α-cristobalite SiO2(101) with 4.9 single silanols per nm², O atom (in C8H8O2Ru; bonded to C; accepting an H bond from O; one of 2 alike) of the adsorbed product of the step Ru(chd)(CO)3 → Ru(chd)(CO)2* + CO (chd = 1,3-cyclohexadiene), coverage 0.61 per nm²; r2SCAN on r2SCAN+rVV10 geometries (remark: the product may have lower forms); Bader charge of O (ground state): -1.20 e; Bader charge of O (with the core hole, counting its charge): -0.71 e; adsorbate's gain of Bader electrons with the core hole (which overstates the charge transfer): 0.08; range of the initial-state O 1s shifts over the like atoms (highest less lowest): 0.25 eV
wurtzite ZnO [P63mc], vacancy of O, charge +1, spin 1/2, about C3v symmetry, nucleus: Zn with 4 O at 1.96 to 1.97 Å, 3.25 Å from the atom with the most spin; PBEsol on HSE06 geometries (remark: this charge is never the stable one); quadrupole coupling eQVzz/h of ⁶⁷Zn: -1.13 MHz; net spin on the atom (in its Voronoi cell): 0.004 electrons
the reaction SiI2CH2CHCH2* → SiICH2CHCH2* + I* on Si-terminated IrSi(011) (axes b < a < c); r2SCAN+rVV10//rev-vdW-DF2 (remark: not checked against measurements); reaction energy (each species adsorbed separately): -0.82 eV
the gas-phase protolysis MoOCl4 + CH3CH(CH3)OH → MoO(CH3CH(CH3)O)Cl3 + HCl; transition-state theory with Eckart tunneling on ωB97M-V//ωB97X-D3(BJ) (remark: this method missed its lab check on rates); log10 of the reaction probability per collision (100 °C, high-pressure limit): -5.5; log10 of the reaction probability per collision (200 °C, high-pressure limit): -5.7; log10 of the reaction probability per collision (300 °C, high-pressure limit): -5.7; log10 of the reaction probability per collision (400 °C, high-pressure limit): -5.8
native copper oxide modeled as Cu2O(100) with 5.6 bridging OH nm⁻², reaction [C2H5O]* + HfCl4 → Cl* + [C2H5O]HfCl3 at a full inhibitor layer of ethanol (bound by EtOH + OH* → C2H5O* + H2O; 5.6 per nm²), less one molecule per cell,, 1.43 nm² supercell; optB88-vdW//r2SCAN+rVV10 (remark: not checked against measurements; other bonds change too); reaction energy (from the separated reactants to the separated products): -0.36 eV
a-In–Ga–Zn–O with cation ratio In:Ga:Zn = 2:1:2, Zn atom (bonded to 4 O; 3.07 Å from the defect) at interstitial H (charge -1; as H on metal; nearest metals In at 1.9 Å, In at 2.0 Å, Zn at 3.1 Å, Zn at 3.3 Å and Zn at 3.5 Å); DFT (r2SCAN) (remark: such values missed their lab check; a learned potential made the glass; usually not the lowest form at this charge; includes a lasting rearrangement of the glass); quadrupole coupling C_Q of ⁶⁷Zn: -22.8 MHz; field-gradient asymmetry η: 0.29
free pair of neutral argon and barium atoms, lowest-energy state found, with respect to the isolated atoms; scalar-relativistic CCSD(T) (remark: not checked against measurements); interaction energy (1.5 Å apart): 35.19 eV; interaction energy (1.6 Å apart): 25.47 eV; interaction energy (1.8 Å apart): 13.48 eV; interaction energy (2 Å apart): 7.071 eV; interaction energy (2.2 Å apart): 3.652 eV; interaction energy (2.4 Å apart): 1.874 eV
Si0.5Ge0.5(100)-(2×1) slab with every dimer atom bonded to a single H, etch step H(g) → H (on its neighbour Ge), with the surface's Ge-Ge parted (the first reaction of H• near the Ge-Ge back bond of (*Ge)2GeH2; once the site has reacted with 1 H2), 1.22 nm² surface cell; r2SCAN+rVV10 (remark: this method missed its lab check on barriers; another bond may react more easily; no saddle was found; one random arrangement of the alloy; semilocal DFT tends to lower or remove radicals' barriers); activation barrier (from the start of the path): 0.00 eV
alpha-GaN, antisite N on the Ga sublattice, charge +3, spin 1/2, about Cs symmetry, nucleus: Ga with 4 N at 1.93 to 1.97 Å, 4.96 Å from the atom with the most spin; PBEsol on HSE06 geometries; quadrupole coupling eQVzz/h of ⁶⁹Ga: 11.3 MHz; net spin on the atom (in its Voronoi cell): 0.001 electrons
the gas-phase dissociation CF3CF2CH3 → CF3CF2CH2 + H, parent molecule: 1,1,1,2,2-pentafluoropropane; PBE0-D3(BJ)//ωB97X-D3(BJ) (remark: not checked against measurements); bond dissociation energy at 0 K: 4.32 eV
the gas-phase reaction O3 → O2 + O; a collision-limit estimate on ωB97M-V//PBE0-D3(BJ) with Lindemann falloff (remark: not checked against measurements; unsure, as CCSD(T) disagrees; spin-contaminated); log10 of an upper bound on the rate constant in s⁻¹ (300 °C, in 100 Pa of N2): 1.8
aqueous-phase conversion of [Sc(H2O)7]³⁺ to [Sc(C2H6O7P2)(H2O)5]⁺ by uptake of C2H6O7P2²⁻ and loss of 2 H2O, ligand, in any protonation state: 1-hydroxyethane-1,1-diphosphonate; PBE0-D3(BJ)/SMD//B3LYP-D4 with no outer waters (remark: the same calculation in ωB97M-V/SMD missed its lab check; the method's mean absolute error on like measurements is 8.8 log units); log10 of the binding constant at 25 °C: 23.3